DFT results

CrCl2 in Cmc21 by r2SCAN+D3(BJ) (remark: not the ground state) -> shear modulus (Hill average) 11.48 GPa, Young's modulus (Hill average) 29.28 GPa, Poisson's ratio (Hill average) 0.275
ordered AlAs0.8Sb0.2 in I-4 by HSE06 -> lattice constant a 9.125 Å, lattice constant c 5.771 Å, density 3.846 g/cm³, mean distance to the nearest neighbour 2.479 Å